Simulation summary

rutile-structured GeO2 (110) surface without adsorbates, etch step CH3Cl(g) → CH3 (on 1 O) + Cl (on 1 Ge) (CH3Cl breaking its C-Cl bond), simulation cell of 1.07 nm² by r2SCAN+rVV10 (remark: sensitive to the slab's thickness) → Cl-C distance at the transition state (a bond that the reaction breaks) 2.57 Å, lower bound on the transition state's imaginary frequency 477 cm-1